Computed values

r²SCAN+rVV10 gives a bilayer of ZrSSe (S-Zr-Se from the bottom) on GaSe with its upper layer shifted 5/12 of the cell's long diagonal from AbbA AbC stacking (bottom-up site labels, anion sites upper case, layers lattice-matched by strain, AbbA BcA located at 1/3) (remark: not checked against measurements) an energy measured from the AbbA BcA stacking sequence of 9.33 meV per unit cell, an interlayer spacing d (between the facing atomic planes) of 3.211 Å and a dipole potential step (upper vacuum relative to lower vacuum) of -115.1 mV.